Calculated properties

At the r2SCAN on HSE06 geometries level, N on B's site next to a vacancy of B in h-BN (P63/mmc) (at the measured lattice, charge +1, spin 1, about C2v symmetry, nucleus: B with 3 N at 1.43 to 1.47 Å, 2.51 Å from the atom with the most spin, mean of 2 alike) shows a ¹¹B quadrupolar coupling constant C$_{Q}$ of 3.54 MHz and an atomic spin population (Voronoi partitioning) of 0.021 electrons.